Computed values

LAK on r2SCAN geometries predicts that a Ga atom (bonded to 4 O; 3.67 Å from the defect) (the higher in coupling of 2 such) at an O vacancy holding one H (charge +1; as H on metal; the missing O was bonded to 2 In, 1 Ga and 1 Zn; nearest metals Ga at 2.0 Å, In at 2.0 Å, In at 2.5 Å, Zn at 2.8 Å and Zn at 3.5 Å) in InGaZnO₄ (amorphous, low density, 4.75 g/cm³) (remark: such values missed their lab check; a learned potential made the glass) has a C_Q(⁷¹Ga) of 21.0 MHz.